DFT-PBEsol gives the (100) surface of LaYO2Te (I4mm) (6.0 Å film) a surface energy per unit area of 1.25 J/m².
PET-OMat-S (machine-learned potential) gives tetragonal Pd-Ni compound Pd5Ni (P4/mmm) an elastic tensor component C44 of 78.65 GPa, a ν_VRH of 0.362, an aggregate compressional wave velocity V_P of 4.528 km s⁻¹, a transverse elastic wave velocity in the polycrystal of 2.103 km s⁻¹ and a Θ_D (elastic) of 288.5 K.
DFT-PBEsol gives the (11-20) surface of CaMg2PBi (P3m1) (4.5 Å film) a surface energy per unit area of 0.61 J/m².
DFT-PBEsol gives an orthorhombic yttrium platinum germanide YPt4Ge(001) slab (Pmma) (13.7 Å thick) an E_vac − E_F of 3.88 eV.
DFT-PBEsol gives an indium atom occupying a magnesium lattice site in tetragonal Ca-Mg-Ag compound Ca4MgAg (P4/mmm) (25% In doping) an average DOS within approximately ±0.4 eV of the Fermi level of 0.844 states/eV per atom.
DFT (r2SCAN) predicts that the (110) surface of AuCu2Zn (Pmm2) (8.7 Å film) has an average nearest-neighbor distance of 2.545 angstrom, a slab thickness d between the centres of the outermost atoms of 6.793 angstrom and a shortest interatomic distance of 2.486 angstrom.
hybrid DFT (HSE06) predicts that a trigonal niobium vanadium gallium carbide Nb3VGa2C2(11-20) slab (P3m1) (6.1 Å thick) has an E_vac − E_F of 3.57 eV.
r2SCAN+SOC gives tetragonal Hf-Cu-Ga compound Hf2Cu2Ga (P4/mbm) (remark: doubtful: it includes the strain energy of another functional's geometry) a ΔH_f of -0.31 eV per atom.